According to r2SCAN, MgBi₂O₆ in P3̄1m has a unit-cell parameter a of 5.451 Å, a cell parameter along the c axis of 4.503 Å, a mass per unit volume of 7.714 g/cm3 and an average nearest-neighbor distance of 2.124 Å. According to r2SCAN, Ga₄AlP₅ in I4̄m2 (under 3 GPa) has a unit-cell parameter a of 3.819 Å, a cell parameter along the c axis of 26.96 Å, a mass per unit volume of 3.893 g/cm3, an average nearest-neighbor distance of 2.337 Å, a minimum distance from P to its nearest neighbors of 2.335 Å and a maximum first-shell bond length around phosphorus of 2.340 Å.